{"formula": "trigonal V3BrCl5", "sg": "P31m", "xc": "DFT (r2SCAN)", "magnetic moment [μB per atom]": 0.00}
{"formula": "monoclinic WLi2NaO3F3", "sg": "P21/m", "xc": "r2SCAN+rVV10", "magnetic moment [μB per atom]": 0.00}
{"formula": "P", "sg": "Pm-3m", "xc": "DFT (LDA)", "magnetic moment [μB per atom]": 0.00}
{"formula": "tetragonal magnesium vanadium manganese hydride (MgVMnH6)", "sg": "P4/nmm", "xc": "DFT (r2SCAN)", "magnetic moment [μB per atom]": 0.22}
{"formula": "Na3LaI6", "sg": "C2", "xc": "r2SCAN+rVV10", "magnetic moment [μB per atom]": 0.00}
{"formula": "monoclinic rubidium copper oxide (RbCu3O2)", "sg": "C2/c", "xc": "DFT (PBEsol)", "magnetic moment [μB per atom]": 0.00}
{"formula": "monoclinic PdSr2TeO6", "sg": "P21/c", "xc": "DFT (r2SCAN)", "magnetic moment [μB per atom]": 0.00}
{"formula": "orthorhombic HfAsTe", "sg": "Immm", "xc": "DFT (r2SCAN)", "magnetic moment [μB per atom]": 0.00}